Computed values

When PtGeI6 [No. 148] is calculated with rev-vdW-DF2, the formation enthalpy is -0.13 eV atom⁻¹.
When the U-Pt-Sn compound U2Pt2Sn [No. 127] (spin-paired calculation) is calculated with r2SCAN, the formation enthalpy is -0.50 eV atom⁻¹.
We ran r2SCAN on the Hf-Mn-Ir compound HfMnIr2 [No. 225] and found that its formation enthalpy is -0.81 eV atom⁻¹.
We ran r²SCAN+U on double perovskite Bi2NiMnO6 [No. 14] and found that its formation enthalpy is -1.50 eV atom⁻¹.